DFT results

As dangling bond (backed by one As, one Ga and one In) with added SH near the interface of Al₂O₃ on As-terminated In₀.₅Ga₀.₅As(001), bottom As-terminated (001) In₀.₅Ga₀.₅As/Al₂O₃ interface #2, site 1.3 Å into In₀.₅Ga₀.₅As; HISS (remark: one site in one model; the site was built around H, so may be tight; a lower structure may be missing; the passivant also bonds to other atoms; a nearby site is lower; a lower state of another sort isn't counted; not checked against measurements); free-radical SH binding energy (positive for binding), total charge 0 unchanged: 2.08 eV; Eb relative to an isolated SH radical (positive if bound), EF at midgap of In₀.₅Ga₀.₅As: 1.61 eV
a Ge dangling bond (backed by two Ge and one O) with added SH near the interface of HfO2 on Ge(001), 0.3 Å into the Ge from interface 2, the lower (001) face of Ge against HfO2; HSE06 (remark: one site in one model; the site was built around H, so may be tight; a lower structure may be missing; a nearby site is lower; a lower state of another sort isn't counted; not checked against measurements); free-radical SH binding energy (positive for binding), total charge 0 unchanged: 1.46 eV; passivation energy relative to a free SH radical (positive for binding), mid-gap Fermi level in Ge: 1.15 eV; E_bind (gas-phase SH radical reference, >0 = bound), EF = E_CBM of Ge: 0.82 eV
a Si dangling bond (backed by two Si and one O) with added SH near the interface of SiO2 on Si0.75Ge0.25(001) strained to Si, 0.8 Å into the Si0.75Ge0.25 from interface 2; HISS (remark: one site in one model; the site was built around H, so may be tight; a lower structure may be missing; not checked against measurements); free-radical SH binding energy (positive for binding), total charge 0 unchanged: 1.40 eV; binding energy of SH (positive for bound) referenced to the free SH radical, EF at the valence-band maximum of Si₀.₇₅Ge₀.₂₅: 0.98 eV; Eb relative to an isolated SH radical (positive if bound), EF at midgap of Si₀.₇₅Ge₀.₂₅: 1.40 eV; binding energy relative to the gas-phase SH radical (positive when bound), Fermi energy at the CBM of Si₀.₇₅Ge₀.₂₅: 1.40 eV
O vacancy plus added SH near the interface between amorphous SiO₂ and the amorphous InGaZnO₄ beneath it, 1.3 Å into the a-InGaZnO₄ from interface 1; HSE06 (remark: one site in one model; the passivant doesn't stay bonded at the defect; includes a wider rearrangement of the stack; not checked against measurements); free-radical SH binding energy (positive for binding), total charge +1 unchanged: 3.75 eV
Ga dangling bond (backed by three N) with added SH near the interface of HfO2 on GaN(0001), 0.7 Å inside GaN from interface 1, HfO₂/GaN on the (0001) Ga face; HISS (remark: one site in one model; the site was built around H, so may be tight; a lower structure may be missing; its depth differs with its charge; not checked against measurements); free-radical SH binding energy (positive for binding), total charge +1 unchanged: 0.81 eV